Task: estimate the r2SCAN result for Sr2CuAl2 (Immm, orthorhombic).
Answer: shortest Cu–Al bond length 2.61 Å and shortest Sr–Al bond length 3.35 Å

Q: What does r2SCAN give for La3Al2O7 (I4/mmm, tetragonal)?
A: The reflectivity at 450 nm is 14 %, the reflectivity at 550 nm is 10 %, the reflectivity at 633 nm is 12 % and the reflectivity at 650 nm is 13 %.